Computed values

Formula	Symmetry	Case	Theory	Remark	Result
Ru	Fm-3m	Zn on Ru's site at the intrinsic stacking fault on (111), relative to its site in the bulk	r2SCAN (VASP)	not checked against measurements; the reference site may not be converged	site energy (1.1 Å from the fault's middle, in hexagonal stacking) 0.367 eV; site energy (3.2 Å from the fault's middle, in cubic stacking) 0.077 eV; site energy (5.4 Å from the fault's middle, in cubic stacking) -0.084 eV; site energy (9.8 Å from the fault's middle, in cubic stacking) -0.033 eV
NiSi₂ (nickel disilicide)	Fm3̄m	Co replacing Ni	r²SCAN	not checked against measurements; the real crystal may never be dilute in its defects	formation energy relative to that of Co's most stable site (extreme Ni-rich limit, where a native defect costs no energy) 0.00 eV; formation energy relative to that of Co's most stable site (extreme Si-rich limit, where a native defect costs no energy) 0.00 eV; formation energy relative to that of Co's most stable site (chemical potentials midway between their two extremes) 0.00 eV
a shorted capacitor of wurtzite GaN (0001) between Mo(110) electrodes	-	8 cation planes thick, bcc Mo strained to fit the film, abrupt single-domain model	PBEsol on r2SCAN+rVV10 geometries	the same calculation in r2SCAN+rVV10 missed its lab check; a band edge is near the Fermi level in r2SCAN+rVV10, so carriers may spill into the film; includes any change in the interface's bonding	change in the electron barrier on polarization switching (pointing away from the electrode minus toward it) -1.06 eV
gaseous [VMe4]2	-	-	r2SCAN-D4//PBE0-D3(BJ)	a ground state's spin is unsure	energy of the triplet relative to the singlet 0.0 kJ/mol
amorphous In-Ga-Zn oxide (In:Ga:Zn = 1:3:2)	-	O atom (neighbours Ga at 1.83 Å (which has 4 O), Ga at 1.85 Å (4 O), Zn at 1.94 Å (5 O); 2.35 Å from the defect) at interstitial H (charge -1; as H on metal; nearest metals Zn at 1.6 Å, In at 2.1 Å, Ga at 2.4 Å, Ga at 3.1 Å and Ga at 3.2 Å)	HSE06 on r2SCAN geometries	such values missed their lab check; a learned potential made the glass; usually not the lowest form at this charge; includes a lasting rearrangement of the glass	quadrupole coupling C_Q of ¹⁷O 4.81 MHz; field-gradient asymmetry η 0.87
wurtzite AlN(0001) film sandwiched between two Rh(111) electrodes under short-circuit boundary conditions	-	8 cation planes in the film, lattice mismatch taken up by straining the fcc rhodium, sharp-interface monodomain model	r2SCAN+rVV10	the same calculation in HSE06 missed its lab check	electron barrier (interface that the polarization points away from) 3.40 eV; electron barrier (interface that the polarization points toward) 3.32 eV; hole barrier (interface that the polarization points away from) 1.53 eV; hole barrier (interface that the polarization points toward) 1.61 eV
unmodified HfO₂(1̄11) in the monoclinic phase	-	ordered monolayer of the alcohol C10H5F17O (R-OH → RO* + H*, R = 1H,1H,2H,2H-perfluorodecyl, H* on a surface anion), 2.29 molecules/nm², 1 per cell	rev-vdW-DF2	-	number of gauche bonds in the tails 1 per cell; mean number of bonds to the surface 2 per molecule; bond length from the molecule's O to the surface's Hf 2.01 Å; bond length from the molecule's F to the surface's Hf 2.63 Å
gas-phase dissociative electron attachment e⁻ + n-C3F7OCH3 → CF3CF2CF2OCH2⁻ + H	-	parent molecule: heptafluoropropyl methyl ether	B2GP-PLYP-D3(BJ)//ωB97X-D3(BJ)	not checked against measurements	thermochemical threshold energy at 0 K 3.20 eV
gaseous WCp	-	name: (cyclopentadienyl)tungsten	ωB97M-V//ωB97X-D3(BJ)	the doublet is spin-contaminated, so the true gap may differ much; a ground state's spin is unsure; a structure keeps a stray imaginary mode	electronic energy of the doublet relative to the quartet 0.18 eV
gaseous WF3	-	name: tungsten trifluoride	binary-encounter-Bethe (BEB) theory on Hartree-Fock orbitals with an ωB97M-V threshold	not checked against measurements; Hartree-Fock's electronic state may differ from DFT's; a ground state's spin is unsure	total electron-impact ionization cross section at 70 eV 7.15 Å²; total electron-impact ionization cross section at 100 eV 7.48 Å²; total electron-impact ionization cross section at 200 eV 6.68 Å²; total electron-impact ionization cross section at 500 eV 4.35 Å²; total electron-impact ionization cross section at 1000 eV 2.75 Å²
180° (010) wall between ferroelectric domains of Pca21 orthorhombic ZrO₂	-	with the tetragonal pattern reversed and the polar layers in register, which is locally Pbca, strained across the polar axis by +3% along a and 0% along b	HSE06 on r2SCAN+rVV10 geometries	not checked against measurements	wall energy 61.9 mJ/m²; barrier for the whole wall to move one step (with oxygen crossing the cation plane) 240.6 mJ/m²
amorphous Al2O3 with 7.2 OH per nm²	-	reaction C3H7O* + H2 → iPrOH + H* at a full inhibitor layer of isopropanol (bound by iPrOH + OH* → C3H7O* + H2O; 3.6 per nm²), 1.11 nm² cell, gas at 10 Pa	transition-state theory on r2SCAN+rVV10	this method missed its lab check on layers' densities and losses; one patch of a glass that a learned potential made; the slab has a lower form	log10 of the rate constant of desorption of the gaseous product in s⁻¹ (250 °C) 9.8; log10 of the reaction probability per collision (250 °C) -21.0
unrelaxed (coherent) Ge₀.₈₇₅Sn₀.₁₂₅(001)-(2×1) layer with the in-plane lattice of Ge, −1.9% strain, H-terminated surface	-	reaction H* + H* → H2(g) (recombinative desorption) at the two atoms of one dimer (Ge-H and Ge-H), periodic surface cell, 2.56 nm²	rev-vdW-DF2//r2SCAN+rVV10	not checked against measurements; one random arrangement of the alloy	reaction energy (to the separated products) 0.83 eV; reaction energy (to the adsorbed products, before desorption) 0.77 eV; desorption energy of the gaseous product 0.06 eV
gas-phase dissociative ionization e⁻ + MeSH → CH3 + SH⁺ + 2 e⁻	-	parent molecule: methanethiol	r2SCAN-D4//ωB97X-D3(BJ)	not checked against measurements	thermochemical threshold energy at 0 K 13.29 eV
gaseous WO(OH)	-	name: hydroxooxotungsten	ωB97M-V//ωB97X-D3(BJ)	-	W 6s share of the orbital emptied by vertical ionization 43 %; W 5d share of the orbital emptied by vertical ionization 39 %; O 2p share of the orbital emptied by vertical ionization 13 %; share of the orbital emptied by vertical ionization that lies outside the free atoms' occupied shells 5 %; root-mean-square radius of the orbital emptied by vertical ionization 1.5 Å
clean (111) surface of copper	-	reaction [C6H5S]* + Ru(tmm)(CO)3 → [C6H5S]Ru(tmm)(CO)2* + CO (Ru(tmm)(CO)3 = tricarbonyl(trimethylenemethane)ruthenium) at a full inhibitor layer of benzenethiol (bound by PhSH → C6H5S* + ½ H2; 5.4 per nm²), less one molecule per cell,, 1.48 nm² supercell, gas pressure 10 Pa	transition-state theory on optB88-vdW//r2SCAN+rVV10	not checked against measurements; a lower path may exist; from a constrained structure, not a true saddle; with estimated vibrations	log10 of the rate constant of the reaction from the adsorbed state in s⁻¹ (250 °C) -32.3